Simulation summary

1. H-covered Si(110), reaction H* + H* → H2(g) (recombinative desorption) at two bonded surface atoms (Si-H and Ge-H), 1.25 nm² cell: r2SCAN+rVV10 (remark: other bonds change too; the surface rearranged as it relaxed) R(H-H) in the transition-state geometry, new bond 1.09 angstrom, TS bond length of the Si–H bond that is cleaved 1.62 angstrom, TS bond length of the Ge–H bond that is cleaved 2.09 angstrom, lower bound on ν‡ (imaginary mode, absolute value) 1038 cm⁻¹
2. methylated a-SiO2 representing SiOCH, with surface densities of 2.8 nm⁻² for Si-CH3 and 1.4 nm⁻² for OH, reaction O-H* + SiH(NMe2)3 → O-Si(NMe2)3* + H2 (SiH(NMe2)3 = tris(dimethylamino)silane), surface cell area 1.45 nm²: r2SCAN+rVV10 (remark: one patch of a glass that a learned potential made; the slab may have a lower form) H-H separation at the saddle point (bond formed in the reaction) 0.89 angstrom, d_TS(Si–O) of the bond formed in the reaction 2.13 angstrom, d_TS(O–H) of the bond cleaved in the reaction 1.36 angstrom, d_TS(Si–H) of the bond cleaved in the reaction 1.77 angstrom, lower limit on the imaginary-mode wavenumber at the TS 773 cm⁻¹
3. Si(110) surface with its remaining dangling bonds terminated by H, reaction GeH3* → GeH* + H2(g) (elimination from an adsorbed fragment; the group's H leaves with one of its own H atoms) at two bonded surface atoms (Si-GeH3 and Si-H), 1.25 nm² supercell: r2SCAN+rVV10 (remark: the saddle covers only part of the step; the surface rearranged as it relaxed) R(H-H) in the transition-state geometry, new bond 1.12 angstrom, transition-state interatomic distance of the Ge–H bond broken in the reaction, smaller of two values 1.66 angstrom, transition-state interatomic distance of the Ge–H bond broken in the reaction, larger of two values 1.74 angstrom, lower bound on ν‡ (imaginary mode, absolute value) 969 cm⁻¹